First-principles data

- Fe2Co3Pd (P3m1): r2SCAN (remark: doubtful: it includes the strain energy of another functional's geometry) enthalpy of formation 0.10 eV/atom
- rhombohedral strontium uranate, (11-20) slab, 5.8 Å film: r2SCAN+D3(BJ)-ATM E_vac − E_VBM 4.86 eV